At the r2SCAN meta-GGA level, Y3IrPt2In3 (P-62m) shows a DOS at the Fermi level of 0.74 per eV per atom.
According to r2SCAN meta-GGA, Ni4AgIn (F-43m) has a DOS at the Fermi level of 0.82 per eV per atom.
At the r2SCAN meta-GGA level, Rh4PdPt4 (I4/mmm) shows a DOS at the Fermi level of 1.33 per eV per atom.
According to r2SCAN meta-GGA, YNiIr2Al4 (R-3m) has a DOS at the Fermi level of 0.49 per eV per atom.
According to r2SCAN meta-GGA, Sr2Pt8Ge (Amm2) has a DOS at the Fermi level of 0.48 per eV per atom.
According to r2SCAN meta-GGA, L12 CrPt3 (Pm-3m) has a DOS at the Fermi level of 1.24 per eV per atom.
According to r²SCAN+rVV10, Sr6Sb2N (P21/c) has a DOS at the Fermi level of 0.46 per eV per atom.
According to r2SCAN meta-GGA, Pt9Ga2Sb (P4/mmm) has a DOS at the Fermi level of 0.44 per eV per atom.
According to r2SCAN meta-GGA, Sr3La3Au4 (Amm2) has a DOS at the Fermi level of 0.76 per eV per atom.
At the r2SCAN meta-GGA level, CaScAg2 (P4/mmm) shows a DOS at the Fermi level of 0.76 per eV per atom.
At the r²SCAN+rVV10 level, La4SiPS2 (P2/m) shows a DOS at the Fermi level of 0.27 per eV per atom.
According to r2SCAN meta-GGA, SrRhZn (Pnma) has a DOS at the Fermi level of 0.43 per eV per atom.
At the r2SCAN meta-GGA level, Sr3Ga2Si (Pnma) shows a DOS at the Fermi level of 0.59 per eV per atom.
At the r²SCAN+rVV10 level, K3Mn2S4 (C2/c) shows a DOS at the Fermi level of 0.18 per eV per atom.
According to r2SCAN meta-GGA, ordered Ga0.6Al0.4 (Fdd2) has a DOS at the Fermi level of 0.36 per eV per atom.
According to r2SCAN meta-GGA, Mg4Zn5 (I4/mmm) has a DOS at the Fermi level of 0.29 per eV per atom.
At the r2SCAN meta-GGA level, YNiGe (Imm2) shows a DOS at the Fermi level of 0.42 per eV per atom.
According to r2SCAN meta-GGA, TaCoGa2 (P4/mmm) has a DOS at the Fermi level of 0.34 per eV per atom.
At the r2SCAN meta-GGA level, CaLaAuSi3 (Fmmm) shows a DOS at the Fermi level of 0.44 per eV per atom.
At the r2SCAN meta-GGA level, Y5Sc4Pt4 (I4/m) shows a DOS at the Fermi level of 1.00 per eV per atom.
At the r2SCAN meta-GGA level, VCrPd6 (P4/mmm) shows a DOS at the Fermi level of 1.00 per eV per atom.
According to r2SCAN meta-GGA, K3LiZn2F9 (P-3m1) has a DOS at the Fermi level of 0.19 per eV per atom.
According to r2SCAN meta-GGA, MgRu2Ge (Cmcm) has a DOS at the Fermi level of 0.49 per eV per atom.
At the r2SCAN meta-GGA level, V2Zn (Fmmm) shows a DOS at the Fermi level of 0.70 per eV per atom.
At the r2SCAN meta-GGA level, Ca3Pd2As3 (Cmcm) shows a DOS at the Fermi level of 0.29 per eV per atom.
According to r²SCAN+rVV10, LaTeS (P4/nmm) has a DOS at the Fermi level of 0.22 per eV per atom.
At the r2SCAN meta-GGA level, Hf2Cu2Zn15 (R-3m) shows a DOS at the Fermi level of 0.25 per eV per atom.
At the r2SCAN meta-GGA level, HfTiRu (Amm2) shows a DOS at the Fermi level of 0.70 per eV per atom.
According to r2SCAN meta-GGA, SrAgZn11 (C2/m) has a DOS at the Fermi level of 0.33 per eV per atom.
According to r2SCAN meta-GGA, Ta6FeSn2 (P-62m) has a DOS at the Fermi level of 0.59 per eV per atom.
According to r2SCAN meta-GGA, La2CuSiN (P21/m) has a DOS at the Fermi level of 0.37 per eV per atom.
At the r2SCAN meta-GGA level, V4Mn2Zn3C3 (C2/c) shows a DOS at the Fermi level of 0.52 per eV per atom.